DFT results

Q: What does r²SCAN give for CuIn4Sb4S [R3m] (on the lattice of CdIn4Sb4S)?
A: The mean distance to the nearest neighbour is 2.719 Å and the mean distance from the Cu site to its 4 nearest neighbours is 2.655 Å.

Task: estimate the GGA-PBEsol result for MgFePdPt [Pmma] (Pmma order with 100% unlike pairs).
Answer: theoretical band gap 0.00 eV

Q: What does MS2 give for MgHgTe2 [No. 38]?
A: The theoretical band gap is 0.66 eV.

Q: What does OFR2 give for Ta2CoCuAl4 [R-3m]?
A: The density of states within about 0.2 eV of the Fermi level is 0.664 states/eV per atom.

Task: estimate the r2SCAN+rVV10 result for GeSb4STe6 [No. 164] (remark: doubtful: the gap is so narrow that the bands may be inverted).
Answer: electron effective mass 0.12 m_e

Task: estimate the HSE result for La4PdO7 [No. 12].
Answer: theoretical band gap 2.24 eV

Task: estimate the HSE06+D3 result for CFN [No. 59].
Answer: density 1.381 g/cm³, mean distance to the nearest neighbour 1.188 Å, lattice constant a 4.499 Å, lattice constant b 4.464 Å, lattice constant c 5.393 Å and mean distance from the F site to its first shell of neighbours 1.256 Å

Q: What does PET-OMAD-S+D3(BJ) (machine-learned potential) give for CaZrSeO6 [No. 149] (-0.8% isotropic strain within the (11-20) plane)?
A: The energy relative to the unstrained cell is 0.762 meV/atom and the mean in-plane stress, positive in tension is -1.277 GPa.

Q: What does r²SCAN give for Cu3Fe7Ni2Pd2 [P4mm]?
A: The magnetic moment is 1.57 μB/atom.

Q: What does GGA-PBEsol give for K4AuH3 [No. 69]?
A: The density is 2.887 g/cm³, the mean distance to the nearest neighbour is 2.845 Å, the lattice constant a is 8.686 Å, the lattice constant b is 11.80 Å, the lattice constant c is 15.99 Å and the mean distance from the K site to its 6 nearest neighbours is 2.971 Å.

Task: estimate the GGA-PBEsol result for NiAg2In3 [No. 156].
Answer: volume 19.1 Å³/atom

Q: What does GGA-PBEsol give for InGa3Sb2As2 [No. 156]?
A: The volume is 27.0 Å³/atom.

Task: estimate the mBEEF result for Ag3In [No. 139] (-1.6% strain applied along the [001] axis).
Answer: density of states within about 0.2 eV of the Fermi level 0.269 states/eV per atom, mean Fermi velocity 13.80 10⁵ m/s, energy relative to the unstrained cell 0.537 meV/atom and uniaxial stress, positive in tension -0.493 GPa

Q: What does r²SCAN give for MgHg3S4 [No. 12]?
A: The hole mass (harmonic mean over directions) is 0.461 m_e.

Q: What does MACE-MPA-0 (machine-learned potential) give for Ti3HfC3 [No. 63]?
A: The formation energy is -0.81 eV/atom.

Task: estimate the GGA-PBEsol result for B2PSb [No. 26].
Answer: formation energy 0.05 eV/atom

Task: estimate the TASK result for K2Au2HfTe4 [C222].
Answer: hole mass (harmonic mean over directions) 0.629 m_e and median energy of the optical transitions 4.520 eV

Q: What does GGA-PBEsol give for Ba2IrZnO6 [No. 225]?
A: The elastic constant C44 is 76.27 GPa, the largest spin moment on one atom is 1.280 μB, the Poisson's ratio (Hill average) is 0.310, the longitudinal speed of sound in a polycrystal is 5.298 km/s, the transverse speed of sound in a polycrystal is 2.781 km/s and the elastic Debye temperature is 393.1 K.

Q: What does GGA-PBEsol give for Ti8Fe6IrPt [No. 139] (-1% isotropic strain within the (110) plane)?
A: The volume is 12.9 Å³/atom.

Q: What does GGA-PBEsol give for SnGa4O7 [No. 7]?
A: The theoretical band gap is 2.26 eV.

Task: estimate the r2SCAN+D3(BJ) result for C4H6N4O3Se2 [No. 2].
Answer: volume 11.1 Å³/atom

Q: What does MGGAC give for TiAg6Al [No. 25]?
A: The magnetic moment is 0.11 μB/atom.

Q: What does r²SCAN give for Cd2Zn4S5Se [No. 156]?
A: The volume is 21.9 Å³/atom.

Q: What does r²SCAN give for Cr3Te4 [No. 148]?
A: The formation energy is -0.06 eV/atom.

Q: What does r2SCAN+SOC give for A15 Nb3Sn [Pm-3n] (-2% biaxial strain in the (110) plane) (remark: doubtful: the cells may differ in a second way, such as a distortion that only some of them made, so their differences needn't come from the stated change)?
A: The density of states within about 0.2 eV of the Fermi level is 1.149 states/eV per atom.

Q: What does r2SCAN+D3(BJ) give for barium bismuth niobate [No. 139]?
A: The volume is 13.5 Å³/atom.

Q: What does GGA-PBEsol give for Rb2HgF6 [No. 225] (uniaxially strained by +1.6% along [001], zero transverse strain)?
A: The energy relative to the unstrained cell is 0.174 meV/atom and the uniaxial stress, positive in tension is 0.154 GPa.

Q: What does GGA-PBEsol give for Ga4AlAs3Sb2 [No. 44] (pressurized to 2 GPa)?
A: The electron effective mass is 0.04 m_e.

Task: estimate the MACE-MPA-0 (machine-learned potential) result for MgAl2Ga [No. 119].
Answer: bulk modulus 58 GPa

Task: estimate the GGA-PBEsol result for La2CuIrAs2O2 [No. 115].
Answer: density of states within about 0.2 eV of the Fermi level 0.428 states/eV per atom

Task: estimate the GGA-PBEsol result for Cs2TaOBr5 [No. 107] (with the lattice vectors of Cs2TaOCl5) (remark: doubtful).
Answer: electron effective mass 0.81 m_e

Q: What does rev-vdW-DF2 give for Nb3S2Te4 [P3m1]?
A: The volume is 24.4 Å³/atom.